First-principles data

Crystal, Space group, Functional, ΔHf [eV atom⁻¹], experimental value
Cu₅Zn₈, I4̄3m, DFT (r2SCAN), -0.13, "formation enthalpy = -158 kJ/mol, or -0.126 eV/atom (298 K)"